According to transition-state theory on r2SCAN+rVV10, the reaction SiH2Cl2(g) → SiH2Cl* + Cl* (dissociative adsorption) at the two atoms of one dimer (bare Si and bare Si) on H-passivated Si(001)-2×1, except at the reaction site, with a single subsurface Sb atom just below that site (2.36 nm² cell) (remark: this method missed its lab check on barriers) has a log10 of the rate constant of crossing the barrier in s⁻¹ (from the adsorbed state, 800 °C) of 10.3 and a log10 of the rate constant of crossing the barrier in s⁻¹ (from the adsorbed state, 1000 °C) of 10.6.